{"compound": "tetragonal HfPd2In", "space_group": "P4/mmm", "system": "Mg dopant on an In site (MgIn), ε_biaxial = +1.6%, strain plane (001) in the ordered-cell basis, doping level 1/8", "method": "rev-vdW-DF2", "remark": "doubtful: it includes the strain energy of another functional's geometry", "substitution energy [eV]": -0.26}
{"compound": "anti-ThCr2Si2-type La2BiO2", "system": "Nb dopant on a La site (NbLa), 1 out of 10", "method": "DFT-PBEsol", "substitution energy [eV]": 3.83}